DFT results

Within HISS+SOC, Ag₂HgSiSe₃Te (No. 8) is found to have a calculated bandgap energy of 1.1 eV.

Within DFT (PBEsol), 6R-TaS2 (R3m) is found to have a mean density of states in a window of roughly ±0.4 eV centred on EF of 0.514 states/eV per atom.

Sc₆O₅ (scandium oxide) (No. 12) was studied in DFT (PBEsol), where its calculated bandgap energy equals 0.0 eV.

MgAl2Nb6C3 (Cm) was studied in DFT (r2SCAN), where its isotropic aggregate VS equals 4.183 km s⁻¹ and its elastic Debye temperature θD equals 560.2 K.